Simulation summary

| Formula | Symmetry | Method | DOS within ~0.2 eV of E_F [states/eV per atom] |
|---|---|---|---|
| rhombohedral NiAgCu₄Al₂ | R3m | r2SCAN | 0.297 |